compound  space group  system  theory  remark  calculated band gap [eV]  measured
scacchite (MnCl2)  R-3m  -  HSE06+D3  D3 may have made this false  5.07  -
Ag3CuS2  I41/amd  on the r2SCAN structure  r²SCANh  -  1.01  band gap 1.05 eV (tetragonal, 298 K, direct, approximate value)
delta-cesium tin iodide  -  -  HSE06, corrected for spin-orbit coupling  -  2.55  -
monoclinic Rb5Li6B11O22  C2  r2SCAN-optimized structure  GLLB-SC  -  8.77  -